Computed values

Q: What does phonons alone in r2SCAN, at 300 K give for CdMg (space group P4/mmm) (spin-orbit: if heavy)?
A: The ρph(300 K) from r2SCAN with any SOC correction is 5.46 μΩ cm and the r2SCAN electron mean free path at room temperature, including any spin-orbit correction is 17.4 nm.

Task: estimate the the Boltzmann equation for a metal (on r2SCAN's electron-phonon coupling, with PBEsol's spin-orbit correction) result for ZrHf2MgN4 (space group I4/mmm) (spin-orbit: if heavy).
Answer: ρph(300 K) from r2SCAN with any SOC correction 19.84 μΩ cm, ρph(300 K) along the most conductive axis 16.38 μΩ cm, ρ_max/ρ_min over crystal directions 2.10, r2SCAN electron mean free path at room temperature, including any spin-orbit correction 6.7 nm, τ_Drude (300 K, r2SCAN, SOC-corrected where applicable) 7.0 fs and electrical resistivity of a square nanowire 8 nm wide at room temperature (r2SCAN, with any SOC correction) 24.5 μΩ cm

Task: estimate the phonons alone in r2SCAN, at 300 K result for Na13Sc2As3 (space group P-3m1) (spin-orbit: if heavy).
Answer: ρph(300 K) from r2SCAN with any SOC correction 9.20 μΩ cm and r2SCAN electron mean free path at room temperature, including any spin-orbit correction 24.0 nm

Q: What does the Boltzmann equation for a metal (on r2SCAN's electron-phonon coupling, with PBEsol's spin-orbit correction) give for Ru2Ta3 (space group R-3m) (spin-orbit: if heavy)?
A: The ρph(300 K) from r2SCAN with any SOC correction is 128.16 μΩ cm, the r2SCAN electron-phonon resistivity at room temperature in the lowest-resistivity direction, including any SOC correction is 110.02 μΩ cm, the maximum-to-minimum directional resistivity ratio from r2SCAN with any spin-orbit coupling correction is 1.74, the r2SCAN electron mean free path at room temperature, including any spin-orbit correction is 2.8 nm, the τ_Drude (300 K, r2SCAN, SOC-corrected where applicable) is 4.8 fs and the electrical resistivity of a square nanowire 8 nm wide at room temperature (r2SCAN, with any SOC correction) is 136.7 μΩ cm.

Task: estimate the phonons alone in r2SCAN, at 300 K result for Zr2As3Se (space group P4mm) (spin-orbit: if heavy).
Answer: ρph(300 K) from r2SCAN with any SOC correction 21.02 μΩ cm and r2SCAN electron mean free path at room temperature, including any spin-orbit correction 10.5 nm

Task: estimate the the Boltzmann equation for a metal (on r2SCAN's electron-phonon coupling, with PBEsol's spin-orbit correction) result for KY4Bi2Te3 (space group R-3m) (spin-orbit: if heavy).
Answer: ρph(300 K) from r2SCAN with any SOC correction 79.34 μΩ cm, ρph(300 K) along the most conductive axis 53.54 μΩ cm, ρ_max/ρ_min over crystal directions 40.61, r2SCAN electron mean free path at room temperature, including any spin-orbit correction 7.3 nm, τ_Drude (300 K, r2SCAN, SOC-corrected where applicable) 13.2 fs and electrical resistivity of a square nanowire 8 nm wide at room temperature (r2SCAN, with any SOC correction) 82.1 μΩ cm

Q: What does phonons alone in r2SCAN, at 300 K give for Ca2LaN2 (space group P-3m1) (spin-orbit: if heavy)?
A: The ρph(300 K) from r2SCAN with any SOC correction is 17.57 μΩ cm and the r2SCAN electron mean free path at room temperature, including any spin-orbit correction is 28.5 nm.

Q: What does the Boltzmann equation for a metal (on r2SCAN's electron-phonon coupling, with PBEsol's spin-orbit correction) give for Bi4Hf3CsSb (space group P6/mmm) (spin-orbit: if heavy)?
A: The ρph(300 K) from r2SCAN with any SOC correction is 57.42 μΩ cm, the ρph(300 K) along the most conductive axis is 38.64 μΩ cm, the ρ_max/ρ_min over crystal directions is 52.87, the r2SCAN electron mean free path at room temperature, including any spin-orbit correction is 4.4 nm, the τ_Drude (300 K, r2SCAN, SOC-corrected where applicable) is 7.6 fs and the electrical resistivity of a square nanowire 8 nm wide at room temperature (r2SCAN, with any SOC correction) is 49.2 μΩ cm.

Task: estimate the phonons alone in r2SCAN, at 300 K result for D023 Ag3Mg (spin-orbit: if heavy).
Answer: ρph(300 K) from r2SCAN with any SOC correction 3.60 μΩ cm and r2SCAN electron mean free path at room temperature, including any spin-orbit correction 32.5 nm

Task: estimate the the Boltzmann equation for a metal (on r2SCAN's electron-phonon coupling, with PBEsol's spin-orbit correction) result for HfSc4N5 (space group I4/m) (spin-orbit: if heavy).
Answer: ρph(300 K) from r2SCAN with any SOC correction 11.12 μΩ cm, r2SCAN electron-phonon resistivity at room temperature in the lowest-resistivity direction, including any SOC correction 10.76 μΩ cm, maximum-to-minimum directional resistivity ratio from r2SCAN with any spin-orbit coupling correction 1.05, r2SCAN electron mean free path at room temperature, including any spin-orbit correction 18.4 nm, τ_Drude (300 K, r2SCAN, SOC-corrected where applicable) 21.0 fs and electrical resistivity of a square nanowire 8 nm wide at room temperature (r2SCAN, with any SOC correction) 27.3 μΩ cm

Task: estimate the phonons alone in r2SCAN, at 300 K result for SrAgAl3 (space group I4mm) (spin-orbit: if heavy).
Answer: ρph(300 K) from r2SCAN with any SOC correction 12.48 μΩ cm and r2SCAN electron mean free path at room temperature, including any spin-orbit correction 11.8 nm

Task: estimate the the Boltzmann equation for a metal (on r2SCAN's electron-phonon coupling, with PBEsol's spin-orbit correction) result for CuPtMg2 (space group Fm-3m) (spin-orbit: if heavy).
Answer: ρph(300 K) from r2SCAN with any SOC correction 6.51 μΩ cm, r2SCAN electron-phonon resistivity at room temperature in the lowest-resistivity direction, including any SOC correction 6.51 μΩ cm, maximum-to-minimum directional resistivity ratio from r2SCAN with any spin-orbit coupling correction 1.00, r2SCAN electron mean free path at room temperature, including any spin-orbit correction 16.1 nm, Drude scattering time τ at room temperature 13.6 fs and electrical resistivity of a square nanowire 8 nm wide at room temperature (r2SCAN, with any SOC correction) 18.2 μΩ cm

Task: estimate the the Boltzmann equation for a metal (on r2SCAN's electron-phonon coupling, with PBEsol's spin-orbit correction) result for Cu4TeS3 (space group I-42m) (spin-orbit: if heavy).
Answer: ρph(300 K) from r2SCAN with any SOC correction 43.10 μΩ cm, r2SCAN electron-phonon resistivity at room temperature in the lowest-resistivity direction, including any SOC correction 42.45 μΩ cm, maximum-to-minimum directional resistivity ratio from r2SCAN with any spin-orbit coupling correction 1.02, r2SCAN electron mean free path at room temperature, including any spin-orbit correction 5.4 nm, Drude scattering time τ at room temperature 9.3 fs and electrical resistivity of a square nanowire 8 nm wide at room temperature (r2SCAN, with any SOC correction) 70.7 μΩ cm

Task: estimate the the Boltzmann equation for a metal (on r2SCAN's electron-phonon coupling, with PBEsol's spin-orbit correction) result for Ga2InPt3 (space group P6/mmm) (spin-orbit: if heavy).
Answer: ρph(300 K) from r2SCAN with any SOC correction 15.54 μΩ cm, r2SCAN electron-phonon resistivity at room temperature in the lowest-resistivity direction, including any SOC correction 6.27 μΩ cm, maximum-to-minimum directional resistivity ratio from r2SCAN with any spin-orbit coupling correction 9.52, r2SCAN electron mean free path at room temperature, including any spin-orbit correction 8.8 nm, τ_Drude (300 K, r2SCAN, SOC-corrected where applicable) 9.4 fs and electrical resistivity of a square nanowire 8 nm wide at room temperature (r2SCAN, with any SOC correction) 9.7 μΩ cm

Q: What does phonons alone in r2SCAN, at 300 K give for AlCr6Si2B6 (space group Cmmm) (spin-orbit: if heavy)?
A: The ρph(300 K) from r2SCAN with any SOC correction is 14.34 μΩ cm.

Task: estimate the phonons alone in r2SCAN, at 300 K result for Ru2ZrSc (space group Fm-3m) (spin-orbit: if heavy).
Answer: ρph(300 K) from r2SCAN with any SOC correction 4.33 μΩ cm and r2SCAN electron mean free path at room temperature, including any spin-orbit correction 27.9 nm